DFT results

the study of adsorption in HSE06+D4 (starting from r²SCAN+rVV10's structures) run on (100)-oriented GaSr3N3 surface (space group P2_1/c, #14) finished: O adsorption energy (HSE06+D4) = 0.54 eV, S adsorption energy (HSE06+D4) = -1.48 eV, HSE06+D4 adsorption energy difference (O minus S) = 2.02 eV
the study of adsorption in HSE06+D4 (starting from r²SCAN's structures) run on Sc2SiSb (space group Cmcm), (010) surface finished: O adsorption energy (HSE06+D4) = -0.10 eV
the study of adsorption in HSE06+D4 (starting from r²SCAN's structures) run on (111)-oriented InSc3O6 surface (space group Ia-3, #206), slab: large finished: O adsorption energy (HSE06+D4) = 2.82 eV
the study of adsorption in HSE06+D4 (starting from r²SCAN+rVV10's structures) run on Al4Sb3As (space group P-43m), (100) surface finished: O adsorption energy (HSE06+D4) = -2.30 eV, S adsorption energy (HSE06+D4) = -2.32 eV, HSE06+D4 adsorption energy difference (O minus S) = 0.02 eV